Calculated properties

ordered Mg0.75Zn0.25O (No. 123) by HSEsol -> calculated lowest direct band-gap energy E_dir 5.258 eV